Simulation summary

We ran LDA on r²SCAN+rVV10 geometries on a wurtzite-type Al0.67Sc0.33N(0001) capacitor with Ti-terminated TiN(111) electrodes at zero bias (8 cation planes thick, ordered alloy with zigzag chains of the rarer cation, rock-salt TiN strained to fit the film, abrupt single-domain model, with 1/3 H added for each outermost cation at its top interface, polarized away from the top interface) (remark: the same calculation in HSE06 missed its lab check; the electrode is strained by up to 5.6%) and found that its electron barrier (interface that the polarization points away from) is 0.56 eV, its electron barrier (interface that the polarization points toward) is 1.46 eV, its hole barrier (interface that the polarization points away from) is 2.32 eV and its hole barrier (interface that the polarization points toward) is 1.42 eV.